Calculated properties

| Formula | Symmetry | Case | Functional | Remark | Lowest resonance frequency of phonon scattering from scattering phase shifts, sharp and broad resonances alike [THz] |
|---|---|---|---|---|---|
| cubic BAs | F-43m | interstitial Mg, charge +2 | r2SCAN + T-matrix | not checked against measurements | 7.9 |
| 3C-SiC | F-43m | Fe on C's site, neutral, Fe relaxed off the site, like an interstitial beside a vacancy | PBEsol (partly with r2SCAN force constants) + T-matrix | not checked against measurements; from a small supercell, whose images affect the defect strongly; rough, as a distortion around the defect is nearly unstable | 2.5 |
| C | Fd-3m, #227 | point defect Ca_C, net charge -2 e | PBEsol (partly with r2SCAN force constants) + T-matrix | not checked against measurements; from a small supercell, whose images affect the defect strongly | 3.9 |